Computed values

Q: What does r2SCAN give for Ni3Zr7 (space group P63mc, hexagonal) (remark: the crystal is unstable)?
A: The energy released on H2 uptake is 2.01 eV per molecule.

Q: What does r2SCAN give for BiZr8 (space group Cmcm, orthorhombic) (remark: the crystal is unstable)?
A: The energy released on H2 uptake is 2.27 eV per molecule.

Task: estimate the r2SCAN result for InMoZr2 (space group P4/mmm, tetragonal) (remark: the crystal is unstable).
Answer: energy released on H2 uptake 1.90 eV per molecule

Q: What does r2SCAN give for TaNb5 (space group Cmmm)?
A: The energy released on H2 uptake is 1.22 eV per molecule and the first-step gravimetric H2 capacity is 0.53 %.

Task: estimate the r2SCAN result for tetragonal Nb5Ge3 (remark: the crystal is unstable).
Answer: energy released on H2 uptake 1.07 eV per molecule

Task: estimate the r2SCAN result for Ag3NiSc4 (space group P4/mmm, tetragonal) (remark: the crystal is unstable).
Answer: energy released on H2 uptake 2.20 eV per molecule

Q: What does r2SCAN give for Zr6CoAl2 (space group P-62m) (remark: the crystal is unstable)?
A: The energy released on H2 uptake is 1.97 eV per molecule.

Q: What does r2SCAN give for NiZr2As (space group P21/m, monoclinic)?
A: The energy released on H2 uptake is 1.20 eV per molecule and the first-step gravimetric H2 capacity is 0.53 %.